Simulation summary

| formula | symmetry | system | method | remark | surface energy [J/m2] |
|---|---|---|---|---|---|
| (001) KMnO4 surface | Pnma, no. 62 | 7.4 Å film | HSE | - | 0.10 |
| (010) Fe4Co surface | Fmmm, no. 69 | 5.9 Å film | HSE | doubtful: it includes the strain energy of another functional's geometry | 2.25 |
| (100) Ta8Mo surface | I4/mmm, no. 139 | 14.7 Å film | SG4 | doubtful: it includes the strain energy of another functional's geometry | 2.83 |
| (110) Fe2Ir3Zn surface | P4/mmm, no. 123 | 3.8 Å film | PET-OMat-S (machine-learned potential) | - | 2.46 |
| Zr2NiP2 | P63/mmc | (10-10) surface, 13.0 Å film | optPBE-vdW | doubtful: it includes the strain energy of another functional's geometry | 2.20 |
| (100) CaScTaIr2 surface | I-4m2, no. 119 | 8.7 Å film | MS-B86bl | doubtful: it includes the strain energy of another functional's geometry | 1.53 |
| (010) Ba5SnS6 surface | C2/m, no. 12 | 6.6 Å film | r²SCAN | - | 0.76 |
| CaPdCd | Pnma | (100) surface, 10.8 Å film | optB88-vdW | doubtful: it includes the strain energy of another functional's geometry | 1.22 |